## Ba<sub>2</sub>Ca<sub>7</sub> [P-31m, no. 162], Hf substitutional on Ca (next to 6 Ba and 6 Ca), with 14.3% hafnium
r2SCAN results
electronic density of states near the Fermi level (within about 0.4 eV): 1.474 states/eV per atom

## SrCuSF [P4/nmm], Bi substituting for S, 1 in 8
DSH results
remark: doubtful
M<sub>tot</sub> per cell: 1 μB